First-principles data

Within HSE, Al2NP (space group R3m) (at 8 GPa) is found to have a calculated lowest direct bandgap of 0.333 eV.